Calculated properties

Q: What does RPBE on r²SCAN geometries give for interstitial iridium (Ir_{i}) diffusion in hexagonal titanium in P63/mmc, no. 194 (remark: the same calculation in r2SCAN missed its lab check)?
A: The energy of the highest saddle above the substitutional guest is 1.80 eV.

Q: What does optB86b-vdW on r²SCAN geometries give for interstitial silver (Ag_{i}) diffusion in cubic tungsten in Pm-3n, no. 223 (remark: the same calculation in r2SCAN missed its lab check)?
A: The energy of the highest saddle above the substitutional guest is 7.54 eV.